rMS-RPBEl predicts that a (010) film of Au6Ag5Sn (about 9 Å thick ({11-20} on the underlying hexagonal axes), with Pd for the outermost Ag) has a vacuum work function of 4.7 eV.
r²SCAN predicts that PdPtAg2O4 (P2/m) has a theoretical density of 9.001 g/cm³, a mean nearest-neighbour distance of 2.051 Å, a cell parameter a of 6.194 Å, a cell length b of 3.063 Å, a c of 6.386 Å and a β (conventional cell) of 117.7 °.
vdW-DF-cx gives a (010) slab of orthorhombic BaHOCl (No. 62) (film thickness 11.9 Å) (remark: doubtful: it includes the strain energy of another functional's geometry) a surface energy of 0.5 J/m2.
r²SCAN predicts that a (100) slab of rutile-type SiO2 (film thickness 8.4 Å) has an IP of 9.1 eV. When SiO2 (amorphous) is measured, the ionisation energy is 9.4 eV.
r²SCAN gives triclinic Ba4Sb3As (No. 1) a calculated Eg of 0.0 eV.
PBEsol predicts that a Ge atom occupying an As lattice site (Ge(As)) (site 3 of 5) in trigonal In2Ga6As5Sb3 (No. 156) (1/15 substitution) has a calculated energy separation between the highest filled and lowest empty states of 0.000 eV.
HSE06 predicts that the (11-20) surface of Mg4Ir2GeSi (P-6m2) (10.5 Å film) has a calculated Eg of 0.0 eV.
PBEsol predicts that monoclinic SrCa3Cd4P6 (No. 8) has a mean atomic volume of 22 A^3/atom.
r²SCAN gives a Sn atom occupying a Ge lattice site (Sn(Ge)) in triclinic La6SiGe2Se3 (No. 2) (1/6 substitution) a cell parameter a of 4.409 Å, a cell length b of 8.833 Å, a c of 9.870 Å, a doped-site bond distance d_avg, averaged over the 6 nearest neighbours of 3.166 Å and a volume change per atom of 0.844 %.
vdW-DF2 gives a neutral O interstitial in Mo2C (Pnnm) (24-atom cell, Mo-rich) (remark: doubtful: it includes the strain energy of another functional's geometry) a formation energy E_f of -0.2 eV.
r2SCANh predicts that tetragonal SnSiGe2 (No. 115) has a calculated width of the largest electronic gap close to EF of 0.384 eV and a calculated energy separation between the highest filled and lowest empty states of 0.384 eV.
r²SCAN predicts that an Ag atom occupying a Cu lattice site (Ag(Cu)) in monoclinic RuNi2Cu (No. 8) (1/9 substitution) (remark: doubtful: two programs disagree under PBEsol) has a net spin magnetization integrated over the cell of 18.34 Bohr magnetons.